| Formula | Case | Theory | Remark | Result |
|---|---|---|---|---|
| non-crystalline Ga-Zn oxide of metal composition Ga:Zn = 5:1 | Ga atom (bonded to 4 O at 1.81 to 1.88 Å) (the 2nd highest in coupling of 4 such), defect-free, quenched sample 6 | HSE06 on r²SCAN geometries | such values missed their lab check; a learned potential made the glass | quadrupole coupling C_Q of ⁷¹Ga 14.9 MHz |
| amorphous indium gallium zinc oxide with an atomic ratio of In:Ga:Zn = 1:3:2 | Ga atom (bonded to 4 O; 2.88 Å from the defect) at an O vacancy (charge 0; the missing O was bonded to 2 Ga and 1 Zn; nearest metals Ga at 1.5 Å, Ga at 1.5 Å, Zn at 2.0 Å, Ga at 2.9 Å and Zn at 3.5 Å) | LAK on r²SCAN geometries | such values missed their lab check; a learned potential made the glass | quadrupole coupling C_Q of ⁷¹Ga 23.7 MHz |
| non-crystalline In-Ga oxide of metal composition In:Ga = 2:1 | Ga atom (neighbours O at 1.91, 1.91, 1.91 and 2.12 Å; H at 1.67 Å; nearest metal In at 3.13 Å; 1.67 Å from the defect) at an O vacancy holding two H (charge 0; as two H on metals; the missing O was bonded to 1 In and 2 Ga; nearest metals Ga at 1.9 Å, Ga at 2.0 Å, In at 2.5 Å, In at 3.1 Å and In at 3.3 Å) | LAK on r²SCAN geometries | such values missed their lab check; a learned potential made the glass; the sign means little, as η is near 1 | quadrupole coupling C_Q of ⁷¹Ga -15.4 MHz; field-gradient asymmetry η 0.95 |
| non-crystalline In-Ga oxide of metal composition In:Ga = 1:5 | Ga atom (neighbours O at 1.84, 1.85, 1.87 and 1.89 Å; nearest metal Ga at 3.17 Å; 3.3 Å from the defect) at interstitial H (charge +1; as a hydroxyl; nearest metals Ga at 2.4 Å, Ga at 2.5 Å, Ga at 2.6 Å, Ga at 2.8 Å and Ga at 3.1 Å) | LAK on r²SCAN geometries | such values missed their lab check; a learned potential made the glass; includes a lasting rearrangement of the glass | quadrupole coupling C_Q of ⁷¹Ga 3.4 MHz; field-gradient asymmetry η 0.77 |
| amorphous indium gallium zinc oxide with an atomic ratio of In:Ga:Zn = 1:1:4 | Ga atom (bonded to 4 O; 3.60 Å from the defect) at an O vacancy holding one H (charge +1; as H on metal; the missing O was bonded to 2 In and 2 Zn; nearest metals In at 1.9 Å, Zn at 2.0 Å, Zn at 2.2 Å, In at 3.0 Å and Ga at 3.0 Å) | LAK on r²SCAN geometries | such values missed their lab check; a learned potential made the glass | quadrupole coupling C_Q of ⁷¹Ga -26.9 MHz |
| non-crystalline In-Ga oxide of metal composition In:Ga = 1:1 | Ga atom (bonded to 4 O at 1.81 to 1.88 Å), defect-free, quenched sample 5 | HSE06 on r²SCAN geometries | such values missed their lab check; a learned potential made the glass; the sign means little, as η is near 1 | quadrupole coupling C_Q of ⁷¹Ga 14.2 MHz |
| non-crystalline In-Ga oxide of metal composition In:Ga = 1:2 | Ga atom (bonded to 5 O at 1.87 to 2.06 Å), defect-free, quenched sample 5 | HSE06 on r²SCAN geometries | such values missed their lab check; a learned potential made the glass | quadrupole coupling C_Q of ⁷¹Ga -11.2 MHz |
| amorphous indium gallium zinc oxide with an atomic ratio of In:Ga:Zn = 3:1:1 | Ga atom (with a share of the trapped electrons; neighbours O at 1.87, 1.94 and 2.11 Å; nearest metal Zn at 2.33 Å; 1.09 Å from the defect) at an O vacancy with one H 3.9 Å away (charge -1; as H on metal; the missing O was bonded to 2 In and 1 Zn; the metals nearest to the vacant site are Ga at 1.1 Å, Zn at 1.8 Å, Zn at 2.0 Å, In at 3.3 Å and Zn at 3.4 Å) | HSE06 on r²SCAN geometries | such values missed their lab check; a learned potential made the glass; it may ionize in a larger cell; metals trap two of the electrons, and in HSE06 such forms are almost never as stable as charge +1; the sign means little, as η is near 1 | quadrupole coupling C_Q of ⁷¹Ga 36.6 MHz; field-gradient asymmetry η 0.97 |
| amorphous indium gallium zinc oxide with an atomic ratio of In:Ga:Zn = 1:2:1 | Ga atom (bonded to 5 O; to 4 O without the defect; 2.51 Å from the defect) at interstitial H (charge +1; as a hydroxyl; nearest metals Ga at 2.5 Å, Ga at 2.5 Å, Zn at 2.9 Å, In at 3.0 Å and In at 3.9 Å) | r2SCAN | such values missed their lab check; a learned potential made the glass; the sign means little, as η is near 1 | quadrupole coupling C_Q of ⁷¹Ga 20.4 MHz; field-gradient asymmetry η 0.99 |
| non-crystalline Ga-Zn oxide of metal composition Ga:Zn = 2:1 | Ga atom (with a share of the trapped electrons; neighbours O at 1.90, 1.98, 2.03 and 2.18 Å; nearest metal Ga at 2.53 Å; 1.55 Å from the defect) at an O vacancy with one H 2.6 Å away (charge -1; as H on metal; the missing O was bonded to 3 Ga; the metals nearest to the vacant site are Ga at 1.4 Å, Ga at 1.6 Å, Ga at 2.2 Å, Ga at 3.4 Å and Zn at 3.4 Å) | LAK on r²SCAN geometries | such values missed their lab check; a learned potential made the glass; metals trap two of the electrons | quadrupole coupling C_Q of ⁷¹Ga -19.4 MHz; field-gradient asymmetry η 0.47 |
| amorphous indium gallium zinc oxide with an atomic ratio of In:Ga:Zn = 1:4:1 | Ga atom (bonded to 4 O at 1.82 to 1.86 Å) (the higher in coupling of 2 such), defect-free, quenched sample 7 | HSE06 on r²SCAN geometries | such values missed their lab check; a learned potential made the glass | quadrupole coupling C_Q of ⁷¹Ga 9.5 MHz |
| amorphous In-Ga-Zn oxide (In:Ga:Zn = 2:3:1) | Ga atom (bonded to 5 O; to 6 O without the defect; 3.97 Å from the defect) at an O vacancy (charge +2; the missing O was bonded to 3 In and 1 Ga; nearest metals In at 2.4 Å, In at 2.4 Å, In at 2.5 Å, Ga at 2.6 Å and Ga at 2.6 Å) | LAK on r²SCAN geometries | such values missed their lab check; a learned potential made the glass; includes a lasting rearrangement of the glass | quadrupole coupling C_Q of ⁷¹Ga 13.5 MHz |
| amorphous indium gallium zinc oxide with an atomic ratio of In:Ga:Zn = 1:3:6 | Ga atom (bonded to 4 O; 3.76 Å from the defect) at interstitial H (charge +1; as a hydroxyl; nearest metals Zn at 2.5 Å, Ga at 2.7 Å, In at 2.8 Å, Zn at 3.0 Å and Zn at 3.1 Å) | HSE06 on r²SCAN geometries | such values missed their lab check; a learned potential made the glass | quadrupole coupling C_Q of ⁷¹Ga -12.6 MHz |
| amorphous Ga2O3 | Ga atom (bonded to 4 O; 2.74 Å from the defect) at an O vacancy (charge 0; the missing O was bonded to 3 Ga; nearest metals Ga at 1.6 Å, Ga at 1.6 Å, Ga at 2.7 Å, Ga at 3.1 Å and Ga at 3.6 Å) | HSE06 on r²SCAN geometries | such values missed their lab check; a learned potential made the glass | quadrupole coupling C_Q of ⁷¹Ga -11.2 MHz |
| amorphous indium gallium zinc oxide with an atomic ratio of In:Ga:Zn = 3:2:1 | Ga atom (neighbours O at 1.82, 1.88 and 1.94 Å; H at 1.51 Å; nearest metal Zn at 2.76 Å; 1.51 Å from the defect) at an O vacancy holding two H (charge 0; as two H on metals; the missing O was bonded to 1 In and 2 Ga; nearest metals Ga at 2.1 Å, In at 2.1 Å, Ga at 2.4 Å, Ga at 3.2 Å and In at 3.7 Å) | r2SCAN | such values missed their lab check; a learned potential made the glass | quadrupole coupling C_Q of ⁷¹Ga -38.1 MHz; field-gradient asymmetry η 0.73 |
| non-crystalline Ga-Zn oxide of metal composition Ga:Zn = 1:1 | Ga atom (bonded to 4 O at 1.86 to 1.92 Å), defect-free, quenched sample 6 | r2SCAN | such values missed their lab check; a learned potential made the glass | quadrupole coupling C_Q of ⁷¹Ga -15.7 MHz; field-gradient asymmetry η 0.83 |
| amorphous indium gallium zinc oxide with an atomic ratio of In:Ga:Zn = 2:1:3 | Ga atom (bonded to 4 O; 3.76 Å from the defect) at an O vacancy holding one H (charge -1; as H on metal; the missing O was bonded to 2 In and 1 Ga; nearest metals In at 1.9 Å, Ga at 1.9 Å, In at 2.4 Å, Zn at 2.6 Å and Zn at 3.3 Å) | HSE06 on r²SCAN geometries | such values missed their lab check; a learned potential made the glass; it may ionize in a larger cell; metals trap two of the electrons, and in HSE06 such forms are almost never as stable as charge +1 | quadrupole coupling C_Q of ⁷¹Ga 18.8 MHz |
| InGaZnO4 (amorphous, quench rate = 3 K/ps) | Ga atom (neighbours O at 1.80, 1.83 and 1.83 Å; H at 1.70 Å; nearest metal Zn at 3.16 Å; 1.7 Å from the defect) at an O vacancy holding one H (charge +1; as H on metal; the missing O was bonded to 1 In, 1 Ga and 1 Zn; nearest metals Ga at 1.9 Å, Zn at 1.9 Å, In at 2.2 Å, Ga at 3.5 Å and Ga at 3.5 Å) | LAK on r²SCAN geometries | such values missed their lab check; a learned potential made the glass | quadrupole coupling C_Q of ⁷¹Ga 12.2 MHz; field-gradient asymmetry η 0.63 |
| non-crystalline Ga-Zn oxide of metal composition Ga:Zn = 1:2 | Ga atom (with a share of the trapped electrons; neighbours O at 1.88, 1.94, 1.96 and 2.11 Å; nearest metal Ga at 2.56 Å; 1.87 Å from the defect) at an O vacancy holding one H (charge -1; as H on metal; the missing O was bonded to 3 Ga; nearest metals Ga at 1.5 Å, Ga at 1.9 Å, Ga at 2.0 Å, Zn at 2.5 Å and Zn at 3.4 Å) | LAK on r²SCAN geometries | such values missed their lab check; a learned potential made the glass; it may ionize in a larger cell; metals trap two of the electrons, and in HSE06 such forms are almost never as stable as charge +1 | quadrupole coupling C_Q of ⁷¹Ga -15.1 MHz; field-gradient asymmetry η 0.81 |